First-principles data

Sr2In3 (space group #43), (100) facet, film thickness 5.6 Å by DFT (r2SCAN) → density of states N(E) averaged over approximately EF ± 0.2 eV 0.718 states/eV per atom
Au4C6Se5S (space group #1) by SOGGA (remark: doubtful: it includes the strain energy of another functional's geometry) → mixing energy relative to Au2C3S3 and Au2C3Se3 in the P-1 structure 1.131 meV/atom
Zr2Hf4SeS (space group #38) by hybrid DFT (HSE06) → density of states N(E) averaged over approximately EF ± 0.4 eV 0.434 states/eV per atom, G_VRH 64.43 GPa, Hill-averaged Young's modulus 165.7 GPa, highest zone-center phonon frequency of the computed cell 284.8 cm-1, isotropic Poisson ratio (VRH) 0.286, isotropic aggregate VP 4.488 km/s
ordered Mo0.5W0.5Au2 (space group #38) by DFT (r2SCAN) → density of states N(E) averaged over approximately EF ± 0.4 eV 0.741 states/eV per atom, mixing energy relative to MoAu2 and WAu2 in the Cmcm structure -1.007 meV/atom
Cs2RbK2CuSb2 (space group #166), substitutional Sr on the Rb site (SrRb), 1 out of 4 by hybrid DFT (HSE06) → computed largest energy gap near the Fermi level 0.774 eV, computed E_LUMO − E_HOMO 0.370 eV, total spin magnetic moment of the cell 1 μ_B, largest atomic spin magnetic moment 0.043 μ_B
SmNi2Si2 (space group #139), neutral Si-on-Ni antisite defect (SiNi), 25-atom supercell, referenced to the pure elements by hybrid DFT (HSE06) (remark: doubtful: it includes the strain energy of another functional's geometry) → energy of formation -0.46 eV
Sr2Ir2InSi (space group #99) by BEEF-vdW → density of states N(E) averaged over approximately EF ± 0.4 eV 0.494 states/eV per atom
SnGeO4 (space group Cmmm), Fe substituting for Ge, 1 in 8 by hybrid DFT (HSE06) (remark: doubtful: it includes the strain energy of another functional's geometry) → substitution energy 1.94 eV
Heusler TiCu2Al, (110) facet, film thickness 6.3 Å by DFT (r2SCAN) → density of states N(E) averaged over approximately EF ± 0.2 eV 0.794 states/eV per atom
Ga7As5Sb2 (space group #1), neutral Sb vacancy (VSb) (site 2 of 2), 28-atom supercell, referenced to the pure elements by r2SCAN+SOC (remark: doubtful: it includes the strain energy of another functional's geometry) → energy of formation 3.01 eV
Cd3Zn3Se5Te (space group Cm) by BEEF-vdW → computed largest energy gap near the Fermi level 0.760 eV, computed E_LUMO − E_HOMO 0.760 eV
ZrNi5Pt3 (space group #44) by SevenNet-0 (machine-learned potential) → atomic volume 13.7 Å^3/atom
Mo2OsTe4 (space group P-1) by PET-OMAD-S (machine-learned potential) → heat of formation -0.16 eV atom⁻¹
Sc2Ru3Al (space group #65), (100) facet, film thickness 10.8 Å by WC → density of states N(E) averaged over approximately EF ± 0.2 eV 0.981 states/eV per atom
ZnPVO5 (space group #15) by HISS → computed largest energy gap near the Fermi level 4.091 eV, computed E_LUMO − E_HOMO 4.091 eV, largest atomic spin magnetic moment 1.636 μ_B
Ti3VC2Sb2 (space group #156) by r2SCAN+SOC → density of states N(E) averaged over approximately EF ± 0.2 eV 0.480 states/eV per atom
NiCuGa4 (space group #69), substitutional Au on the Ni site (AuNi), 1 out of 4 by DFT (r2SCAN) → ⟨d⟩ from the doped site to its 10 NNs 2.658 angstrom, change in average atomic volume 3.689 %
Pb3Sn2SSe4 (space group #139), (100) facet, film thickness 4.2 Å by DFT (r2SCAN) → IP 4.90 eV
SrAg2Te2 (space group #139), (100) facet, film thickness 4.2 Å by HISS → computed Eg 1.26 eV
Pt3AgCu8, (001) film, about 13 Å thick ({111} on the underlying cubic axes), with Ir for the outermost Cu by DFT (r2SCAN) (remark: doubtful: the cells may differ in a second way, such as a distortion that only some of them made, so their differences needn't come from the stated change) → density of states N(E) averaged over approximately EF ± 0.2 eV 0.640 states/eV per atom
SnZnSSe, Br substituting for Se in a sheet, 11.1% Br by HISS → computed largest energy gap near the Fermi level 1.806 eV, largest atomic spin magnetic moment 0.091 μ_B
Li4TaNbV2S8 (space group #44) by DFT-PBEsol (remark: doubtful: it relaxed to a cell whose proportions differ from the given one's by over 8%) → direction-averaged hole mass mh (harmonic mean) 0.826 m₀, mixing energy relative to Li2NbVS4 and Li2TaVS4 in the P-6m2 structure -0.622 meV/atom
In6GaP4As3 (space group Cm), Sn substituting for As (next to 4 In), 1 in 9 by DFT (r2SCAN) → computed E_LUMO − E_HOMO 0.000 eV
Ag2MnGeTe4 (space group #121), neutral Mn self-interstitial (Mn_i), 32-site supercell by hybrid DFT (HSE06) → total spin magnetic moment of the cell 24 μ_B, largest atomic spin magnetic moment 4.512 μ_B